DFT results

Calculations on hexagonal ordered W0.25Mo0.75Se2 (P-6m2) with r2SCAN+rVV10 yield a Pugh ratio (K/G) of 1.42, a P-wave velocity VP of 3.64 km s⁻¹, a vt of 2.19 km s⁻¹, a mean sound velocity vm of 2.43 km s⁻¹, a Debye temperature of 263 K and a glass limit of κ_lat of 0.59 W/m-K.

With r²SCAN, we obtain for orthorhombic NiY4Ge8 (Pmm2) (remark: metallic, and in good metals electrons carry most of the heat) a Pugh ratio (K/G) of 1.58, a P-wave velocity VP of 4.96 km s⁻¹, a vt of 2.91 km s⁻¹, a mean sound velocity vm of 3.22 km s⁻¹, a Debye temperature of 352 K and a glass limit of κ_lat of 0.81 W/m-K.

With r²SCAN, we obtain for cubic Cu4NiYb (F-43m) (remark: metallic, and in good metals electrons carry most of the heat) a Pugh ratio (K/G) of 2.80, a P-wave velocity VP of 4.26 km s⁻¹, a vt of 2.09 km s⁻¹, a mean sound velocity vm of 2.35 km s⁻¹, a Debye temperature of 293 K and a glass limit of κ_lat of 0.82 W/m-K.

With r²SCAN, we obtain for tetragonal Ga2Pd9V (P4/mmm) (remark: metallic, and in good metals electrons carry most of the heat) a Pugh ratio (K/G) of 2.96, a P-wave velocity VP of 4.84 km s⁻¹, a vt of 2.34 km s⁻¹, a mean sound velocity vm of 2.63 km s⁻¹, a Debye temperature of 320 K and a glass limit of κ_lat of 0.89 W/m-K.